Simulation summary

We ran HSE06 on SrMg2AsP (Cmme) (2 + 2 superlattice) and found that its average distance d_avg from As to the 4 nearest atoms is 2.646 Å.